Formula  Space group  Case  Functional  Average transverse strain [%]
NbW3S8  P-6m2  -2% uniaxial strain along [0001]  PBE+D3(BJ)  0.082
Ta3Hf2C5  R-3m  -1% uniaxial strain along [1-100]  GGA-PBEsol  0.221